First-principles data

Task: estimate the DFT (PBEsol) result for a substitutional Fe impurity at the Ge site (FeGe) in GeNbO₆Sc (P4₂nm) (Fe doping level: 12.5%).
Answer: theoretical width of the largest electronic gap close to E_F 0.671 eV and theoretical electronic gap between occupied and empty levels 0.671 eV

Task: estimate the SevenNet-0 (machine-learned potential) result for neutral Hf on the Ga site (HfGa) (site 1 of 3) in Fe₆Ga₆Hf (Immm) (pure-element reservoirs, 26-atom supercell).
Answer: formation enthalpy -0.3 eV